Calculated properties

rhombohedral LiNbO3 (space group R3c, no. 161), W substitutional on Nb (WNb) by HSE06 hybrid DFT (remark: this charge state isn't settled) → W–O nearest-neighbour bond length for charge +1 1.81 angstrom, off-center displacement of W (charge state +1) 0.04 angstrom, W–O nearest-neighbour bond length for charge 0 1.80 angstrom, off-center displacement of W (charge state 0) 0.10 angstrom, W–O nearest-neighbour bond length for charge -1 1.93 angstrom, off-center displacement of W (charge state -1) 0.13 angstrom
ordered PbZr0.5Ti0.5O3 (space group R3m, no. 160), W substitutional on Pb (WPb), Wyckoff 3a site, 9-fold coordinated by O, mean neighbour distance 2.77 Å by DD-RSH-CAM → W–O nearest-neighbour bond length for charge 0 2.05 angstrom, off-center displacement of W (charge state 0) 1.19 angstrom, W–O nearest-neighbour bond length for charge -3 2.09 angstrom, off-center displacement of W (charge state -3) 1.42 angstrom, W–O nearest-neighbour bond length for charge -4 2.09 angstrom, off-center displacement of W (charge state -4) 1.50 angstrom
ferroelectric LiTaO3, W substitutional on Li (WLi) by HSE06 hybrid DFT → W–O nearest-neighbour bond length for charge +2 2.09 angstrom, off-center displacement of W (charge state +2) 0.23 angstrom, W–O nearest-neighbour bond length for charge +1 2.11 angstrom, off-center displacement of W (charge state +1) 0.42 angstrom, W–O nearest-neighbour bond length for charge -1 2.15 angstrom, off-center displacement of W (charge state -1) 0.47 angstrom
t-HfO2, W substitutional on Hf (WHf) by DD-RSH-CAM (remark: this charge state isn't settled) → W–O nearest-neighbour bond length for charge -1 2.07 angstrom, off-center displacement of W (charge state -1) 0.33 angstrom, W–O nearest-neighbour bond length for charge -2 2.05 angstrom, off-center displacement of W (charge state -2) 0.46 angstrom